DFT-r2SCAN predicts that ordered Cd0.25Zn0.75Te (P-43m, #215) has a one-dimensional root-mean-square displacement of zinc at 0 K of 5.0 pm, a one-dimensional root-mean-square displacement of zinc at 300 K of 12.4 pm, a one-dimensional root-mean-square displacement of cadmium at 0 K of 4.6 pm, a one-dimensional root-mean-square displacement of cadmium at 300 K of 13.0 pm, a one-dimensional root-mean-square displacement of tellurium at 0 K of 4.0 pm and a one-dimensional root-mean-square displacement of tellurium at 300 K of 10.7 pm.